Simulation summary

According to r2SCAN meta-GGA, ordered Mg0.6Zn0.3Hg0.1S0.2Te0.8 (space group Cm, monoclinic) (under biaxial strain of +2% in the (100) plane, other dimensions fixed) has a computed band gap Eg of 1.24 eV.

According to PET-OMAD-S (machine-learned potential), BeCu2SiS4 (space group Ama2, orthorhombic) has a transverse sound velocity vt of the polycrystalline aggregate of 3.291 km/s and a Debye characteristic temperature from elastic data of 431.9 K.

According to HSE06+D3(BJ), C26H17F2NO4 (space group P-1) has a computed Eg (direct) of 3.822 eV.

According to evGW@r²SCAN, In4Al2P3Sb2As (space group R3, rhombohedral) ((10-10) plane strained biaxially by -0.75%) has a computed Eg (direct) of 0.514 eV.